DFT results

r²SCAN+rVV10 gives Cu₂Se₃SnTeZn(1 1 0) surface (Cm, #8) (terminated by a half-occupied layer of Te over Zn and, on the other side, terminated by a half-occupied layer of Te over Cu) a γ_avg of 0.70 J/m² and a mean direction-averaged surface stress (tensile positive) of 0.4 N/m.